r²SCAN with semicore states gives an O atom (bonded to 4 In at 2.11 to 2.49 Å) in amorphous In-Ga-Zn oxide (In:Ga:Zn = 5:1:3) (defect-free, quenched sample 5) (remark: such values missed their lab check; a learned potential made the glass; the sign means little, as η is near 1) a quadrupole coupling C_Q of ¹⁷O of -0.84 MHz.